Calculated properties

FrRb2Ag3Bi2 (R-3m) was studied in PET-MAD-S 1.6 (machine-learned potential), where its energy of formation equals -0.33 eV per atom. La2CCl (R-3m) was studied in DFT-r2SCAN, where its resistivity times mean free path, ρλ (in the basal plane) equals 15.77 10⁻¹⁶ Ω m² and its resistivity times mean free path, ρλ (along c) equals 77.01 10⁻¹⁶ Ω m². Within PET-OMat-S (machine-learned potential), AlB3P2As2 (P3m1) (-1% biaxial strain in the (0001) plane) is found to have a volume of 14.4 Å³ per atom. Rb₂KTlCl₄ (P2/m) (on the lattice of Rb2KTlBr4) was studied in DFT-r2SCAN (remark: without LO-TO splitting), where its top optical phonon equals 128 cm⁻¹. MoN2 (P-6m2) was studied in PBEsol+DMFT, where its largest lasting moment of a d shell in the paramagnet equals 0.034 μB and its largest instantaneous moment of a d shell equals 1.664 μB. Within r2SCAN+D3(BJ)-ATM, BiTaSe4 (I41/a) is found to have a mean electron mass of 0.48 electron masses. Within SG4, CsBrF (I4/mmm) is found to have an energy of formation of -1.83 eV per atom. cubic spinel MgV₂O₄ (-0.8% uniaxial strain along [001]) was studied in DFT-PBEsol (remark: not the ground state), where its theoretical band gap equals 0.00 eV.